First-principles data

Compound & Functional & Remark & Result \\
\hline
NiP/Si(110) Schottky contact & r2SCAN with HSE06 band edges & this method failed its lab check & E_c − E_F at the interface 0.52 eV; E_F − E_v at the interface 0.60 eV \\
Ti₂Pd₃/Ge(001) Schottky contact & r2SCAN with HSE06 band edges & this method failed its lab check & E_c − E_F at the interface 0.62 eV; E_F − E_v at the interface 0.03 eV \\
VNi₂/O-terminated diamond(110) Schottky contact & r2SCAN with HSE06 band edges & this method failed its lab check & E_c − E_F at the interface 3.02 eV; E_F − E_v at the interface 2.28 eV \\
amorphous Mg₀.₆La₀.₄O₁.₂ on a single-layer MoSe₂ substrate & r2SCAN with hybrid band edges & a learned potential made the glass; this method failed its lab check & electron tunneling barrier 3.105 eV; hole tunneling barrier 0.489 eV \\
TaV2 on SiGe(110) & r2SCAN with HSE06 band edges & this method failed its lab check & E_c − E_F at the interface 0.60 eV; E_F − E_v at the interface 0.43 eV \\
CuAl(001) [C2/m] on SrHCl(001) [P4/nmm] & r2SCAN+rVV10 with HSE06 band edges & this method failed a lab check: a barrier's change between two metals on one substrate & E_c − E_F at the interface 1.93 eV; E_F − E_v at the interface 3.11 eV \\
P63/mmc Ti3Al(0001) on Fm-3m BaTe(100) & r2SCAN+rVV10 with HSE06 band edges & this method failed a lab check: a barrier's change between two metals on one substrate & E_c − E_F at the interface 0.04 eV; E_F − E_v at the interface 2.00 eV \\
Ni₃S₂(101̄1) [R32] on Ca₄P₂O(001) [I4/mmm] & r2SCAN+rVV10 with HSE06 band edges & this method failed a lab check: a barrier's change between two metals on one substrate & E_c − E_F at the interface 1.31 eV; E_F − E_v at the interface 0.72 eV \\
Hf(0001) [P6₃/mmc] on HgCdTe₂(001) [P4̄m2] [zincblende (100)] & r2SCAN+rVV10 with HSE06 band edges & this method failed a lab check: a barrier's change between two metals on one substrate & E_c − E_F at the interface -0.38 eV; E_F − E_v at the interface 0.81 eV \\
amorphous Zn₀.₇Zr₀.₃O₀.₇₉N₀.₃₄ on a GaN substrate & r2SCAN with hybrid band edges & a learned potential made the glass; this method failed a lab check: barrier for electrons & electron tunneling barrier -0.033 eV \\
Na/ZnSe(001) Schottky contact & r2SCAN with HSE06 band edges & this method failed a lab check: a barrier's change between two contacts on one III–V crystal; this method failed a lab check: a barrier's change between two nitrides or other such compounds on Si or Ge & E_c − E_F at the interface 0.01 eV; E_F − E_v at the interface 2.28 eV \\
HfMo2 on diamond(001) & r2SCAN with HSE06 band edges & this method failed its lab check & E_c − E_F at the interface 3.97 eV; E_F − E_v at the interface 1.33 eV \\